DFT results

| formula | system | theory | remark | mean internuclear distance r of the bonds taking part in the stretch [Å] |
|---|---|---|---|---|
| hydroxylated α-cristobalite SiO2(101) (single silanols, 4.9 OH/nm²) | band of the C-H stretch of CH bonded to two C and Hf (10 modes per cell) at the reacting site after the step O-H* + HfCp2Cl2 → O-Hf(C5H5)2Cl* + HCl, lateral cell size 1.6 nm² | rev-vdW-DF2 | the product may have lower forms | 1.089 |